Computed values

| Formula | Symmetry | Functional | Dimensionless Fröhlich parameter α (holes) | E$_{b}$ of the large hole polaron [meV] | Fröhlich polaron mass for holes [mₑ] | Static dielectric constant used in the polaron calculation | ⟨ħω_LO⟩ [meV] |
|---|---|---|---|---|---|---|---|
| ordered Sr$_{0.25}$Ca$_{0.75}$O | Cmmm | r²SCAN+rVV10 | 3.93 | 274.8 | 3.807 | 15.4 | 66 |